Computed values

## SrNiRuGe2 (I-4m2)
DFT-PBEsol results
volume: 18.0 Å3/atom

## DyAgCu4 (F-43m)
DFT-PBEsol results
volume: 14.5 Å3/atom